Simulation summary

cubic AlCuPdRh (space group No. 216); SOGGA; density of states within about 0.2 eV of the Fermi level: 0.291 states/eV per atom; mean Fermi velocity: 6.027 10⁵ m/s
tetragonal Ga₂AlPd₄Sc (space group No. 123); PBEsol; elastic constant C33: 171.0 GPa; elastic constant C44: 71.05 GPa; Poisson's ratio (Hill average): 0.379; longitudinal speed of sound in a polycrystal: 4.870 km/s; transverse speed of sound in a polycrystal: 2.152 km/s; elastic Debye temperature: 294.0 K
trigonal ZrSiC₂ (space group No. 156), under 2.5 GPa; r2SCAN; lattice constant a: 3.361 Å; lattice constant c: 5.384 Å; density: 4.517 g/cm³; mean distance to the nearest neighbour: 1.946 Å; shortest distance from Si to its first shell of neighbours: 1.845 Å; longest distance from Si to its first shell of neighbours: 2.005 Å
triclinic GeB₂ZrS₃O₃ (space group No. 1); PBE0-1/3; elastic Debye temperature: 329.8 K
orthorhombic Cu₅Ge (space group No. 65), lattice parameters set to Cu₅Si values; vdW-DF2; density of states within about 0.2 eV of the Fermi level: 0.322 states/eV per atom
orthorhombic B₂NP (space group No. 31); PBEsol; calculated smallest direct gap: 0.624 eV
rhombohedral ordered Ba₀.₈Sr₀.₂Te (space group No. 166), +3.6% uniaxial deformation along [0001]; r2SCAN (remark: without LO-TO splitting); highest zone-center phonon: 145 cm⁻¹
tetragonal Sn₄Rh₄Ca₃Sr (space group No. 107); MS0; density of states within about 0.4 eV of the Fermi level: 0.606 states/eV per atom
GaAl3PAs3 (space group Cm); PBEsol; static dielectric constant: 12
tetragonal barium thioaluminate (BaAl₂S₄) (space group No. 97); TASK (remark: doubtful); hole mass (harmonic mean over directions): 1.938 m_e
cubic AlFe₂Mn (space group No. 225); LDA (remark: not the ground state); volume: 11 Å³ per atom
orthorhombic ordered CdS₀.₄Te₀.₆ (space group No. 44); r²SCAN+D3(BJ)+SOC (remark: doubtful: it includes the strain energy of another functional's geometry); formation energy: -0.6 eV per atom
InGaBP3 (space group Imm2); PBEsol; formation energy: -0.1 eV per atom
zinc blende aluminum arsenide (space group No. 216); r2SCAN; Poisson's ratio (Hill average): 0.253; Vickers hardness (empirical estimate): 6.824 GPa; longitudinal speed of sound in a polycrystal: 6.080 km/s; transverse speed of sound in a polycrystal: 3.495 km/s; elastic Debye temperature: 407.1 K; vs lab value: Poisson's ratio = 0.27, Vickers hardness = 5 GPa (zincblende), longitudinal speed of sound = 5.7 km/s (approximate, derived from GaAs/AlAs superlattice line frequencies with elastic model, along growth axis, Raman folded acoustic phonons), Debye temperature = 416 K (single crystal)
Al2PSb (space group R3m), +2.25% uniaxial strain along [0001]; optB88-vdW; energy relative to the unstrained cell: 4.546 meV/atom; uniaxial stress, positive in tension: 2.581 GPa
trigonal IrCdRbBr₆ (space group No. 149); HISS; bulk modulus: 16 GPa